## (100)-oriented LaIr2GeSi surface in I4mm, d_slab = 16.5 Å
HISS results
remark: doubtful: it includes the strain energy of another functional's geometry
γ_surf: 1.86 J m-2

## (100)-oriented LaSnSe surface in I4/mmm, d_slab = 8.4 Å
r²SCAN+SOC results
remark: doubtful: it includes the strain energy of another functional's geometry
γ_surf: 0.83 J m-2

## (100)-oriented Pt4CuGa surface in C2/m, d_slab = 16.5 Å
r²SCAN+SOC results
remark: doubtful: it includes the strain energy of another functional's geometry
γ_surf: 1.82 J m-2

## (11-20)-oriented FeCo5Pd2 surface in P3m1, d_slab = 6.4 Å
hybrid DFT (HSE06) results
remark: doubtful: it includes the strain energy of another functional's geometry
γ_surf: 1.39 J m-2

## (010)-oriented Cu2NiO3 surface in Pmmn, d_slab = 4.7 Å
HSEsol results
remark: not the ground state; doubtful: it includes the strain energy of another functional's geometry
γ_surf: 1.78 J m-2

## (100)-oriented AlAsO4 surface in Cmmm, d_slab = 15.0 Å
DFT (PBEsol) results
γ_surf: 2.26 J m-2

## (100)-oriented PdCuAsO surface in P4/nmm, d_slab = 7.8 Å
DFT (r2SCAN) results
γ_surf: 0.64 J m-2

## (001)-oriented Ba2Ca3Ag2 surface in C2/m, d_slab = 8.8 Å
DFT (r2SCAN) results
γ_surf: 0.49 J m-2

## TiPt2Cu in I4/mmm, (100) surface, 5.8 Å film
DFT (PBEsol) results
γ_surf: 2.65 J m-2

## (110)-oriented MoPd8 surface in I4/mmm, d_slab = 17.4 Å
PET-OMAD-S (machine-learned potential) results
γ_surf: 1.64 J m-2

## ZrTiPdIn in P4mm, (110) surface, 10.6 Å film
PET-MAD-S 1.6 (machine-learned potential) results
γ_surf: 1.44 J m-2

## (010)-oriented IrSiTe surface in P2_1/c, d_slab = 12.5 Å
DFT (PBEsol) results
γ_surf: 1.55 J m-2

## (010)-oriented LaCrOSe2 surface in C2/m, d_slab = 5.8 Å
hybrid DFT (HSE06) results
remark: doubtful: it includes the strain energy of another functional's geometry
γ_surf: 0.86 J m-2

## Mo5Pt4 in I4/mmm, (110) surface, 5.9 Å film
DFT (PBEsol) results
γ_surf: 2.47 J m-2

## (001)-oriented Mg3MoN3 surface in Cmcm, d_slab = 11.1 Å
hybrid DFT (HSE06) results
remark: doubtful: it includes the strain energy of another functional's geometry
γ_surf: 0.95 J m-2

## (001)-oriented ZrNiSi2 surface in Cmcm, d_slab = 7.6 Å
HISS results
remark: doubtful: it includes the strain energy of another functional's geometry
γ_surf: 1.69 J m-2

## (100)-oriented CaSnS2 surface in P4/nmm, d_slab = 8.1 Å
hybrid DFT (HSE06) results
γ_surf: 0.30 J m-2

## (10-11)-oriented La3Y2 surface in R-3m, d_slab = 9.3 Å
hybrid DFT (HSE06) results
remark: doubtful: it includes the strain energy of another functional's geometry
γ_surf: 0.96 J m-2

## (110)-oriented fluorite-type BaF2 surface, d_slab = 10.9 Å
PBEsol+D3 results
γ_surf: 0.65 J m-2
observed: BaF2 (Fm-3m): surface energy = 0.28 J/m² (single crystal, solid-vapour)

## RhCo4Al5 in P4/mmm, (101) surface, 11.2 Å film
DFT (PBEsol) results
γ_surf: 2.95 J m-2

## (110)-oriented Rh5CuAl4 surface in P4/mmm, d_slab = 6.3 Å
DFT (PBEsol) results
γ_surf: 2.24 J m-2

## FeCo2Ni4 in R3m, (11-20) surface, 4.9 Å film
MACE-MPA-0 (machine-learned potential) results
γ_surf: 2.46 J m-2

## (100)-oriented PtAg2 surface in P2/m, d_slab = 6.9 Å
EAM (force field) results
γ_surf: 1.11 J m-2

## TlGeI3 in Pnma, (010) surface, 4.3 Å film
PET-OMat-S (machine-learned potential) results
γ_surf: 0.05 J m-2